DFT results

LAK on r2SCAN geometries predicts that an O atom (bonded to 2 Ga and 2 Zn; to 2 Ga and 1 Zn without the defect; 3.35 Å from the defect) at interstitial H (charge -1; as a hydroxyl; nearest metals Ga at 2.4 Å, Ga at 2.4 Å, Zn at 2.6 Å, Zn at 3.1 Å and Zn at 3.1 Å) in InGaZnO4 with an amorphous structure (remark: such values missed their lab check; a learned potential made the glass; metals trap two of the electrons, and in HSE06 such forms are almost never as stable as charge +1; includes a lasting rearrangement of the glass) has a ¹⁷O quadrupole coupling C_Q (eQV_zz/h) of -3.29 MHz.